## rhombohedral Na4CoGa3O8 (11-26) in R-3m, No. 166, without spin polarization
r2SCAN+rVV10 results
surface energy: 1.60 J/m2

## tetragonal Nd14Bi6O15 in P-4m2, No. 115
r2SCAN, from the optical spectrum results
plasma energy of the free electrons: 4.15 eV

## hexagonal Tc7Ir in P-6m2, No. 187
DFT (r2SCAN) results
shear modulus: 172 GPa
Young's modulus: 441 GPa

## orthorhombic In2AlN3 in Cmc21, No. 36
DFT (r2SCAN) results
energy of formation: -0.60 eV/atom

## monoclinic Cu2MgPtO4 in P2/c, No. 13, temperature: 300
Boltzmann equation in PET-MAD, on a structure that the potential relaxed and DFT didn't results
share of the lattice thermal conductivity that is tunnelling between modes at 300 K by the Boltzmann equation in a learned potential: 0.85 %
share of the heat-carrying phonons' scattering that is by four-phonon collisions at 300 K by the Boltzmann equation in a learned potential: 11.8 %
free path beyond which half of the heat is carried at 300 K by the Boltzmann equation in a learned potential: 138.7 nm
lattice thermal conductivity along a at 300 K by the Boltzmann equation in a learned potential: 31.76 W/(m K)
lattice thermal conductivity along b at 300 K by the Boltzmann equation in a learned potential: 15.09 W/(m K)
lattice thermal conductivity along c at 300 K by the Boltzmann equation in a learned potential: 20.81 W/(m K)

## monoclinic Cs2BaPbV2O8 in P21, No. 4
DFT (r2SCAN) results
net moment: 0.00 μB/atom

## rutile GeO2 in P42/mnm
evGW0 results
theoretical band gap: 4.69 eV
observed: band gap 4.68 eV (rutile)

## tetragonal WMoN in P-421m, No. 113
DFT-PBEsol results
theoretical band gap: 0.00 eV

## orthorhombic LiNiPO4 in Imma, No. 74
harmonic phonons (r2SCAN+U, with PBEsol+U's Born charges) results
lowest optical phonon at Γ (negative if imaginary) by r2SCAN+U: 170 cm⁻¹
highest phonon at Γ without the LO shift by r2SCAN+U: 1022 cm⁻¹
lowest phonon among the waves that double the cell (negative if imaginary) by r2SCAN+U: 120 cm⁻¹
most imaginary phonon (negative, or 0 if there is none) by r2SCAN+U: 0 cm⁻¹
top of the phonon spectrum by r2SCAN+U: 1113 cm⁻¹
mean phonon frequency by r2SCAN+U: 478 cm⁻¹

## zinc-blende ZnS in F-43m, No. 216
hybrid DFT (HSE06) results
electronic permittivity: 5.13
lowest optical vibration at Γ: 271 cm⁻¹
highest vibration at Γ, with the longitudinal shift: 345 cm⁻¹
observed: electronic permittivity 5.1 (zinc blende)

## triclinic Cs6Lu8O12(O2)3 in P-1, No. 2
DFT (r2SCAN) results
density: 7.02 g/cm³
energy above competing phases: 68 meV/atom
cohesive energy: 5.58 eV/atom

## RuOs3Al12 in P-6m2
hybrid DFT (HSE06) results
density: 6.76 g/cm³
energy above competing phases: 25 meV/atom